formula	case	theory	remark	minimum F-Ta distance from the solute [Å]	minimum F-N distance from the solute [Å]	minimum F-Ni distance from the solute [Å]	minimum F-Si distance from the solute [Å]	F solute charge from Bader analysis [e]	Voronoi cell volume of the F solute [Å3]
interstitial F at the coincidence interface of Pnma NiSi(010) with Ta-terminated WC-type TaN(0001)	most stable site, one solute atom per 1.42 nm², matched at 5:19 surface cells, rotated by 7.4°, TaN strained by 3.5% and -3%	r2SCAN	an idealized interface, with no sites tried inside the TaN	2.09	2.65	2.71	2.76	-0.79	13.4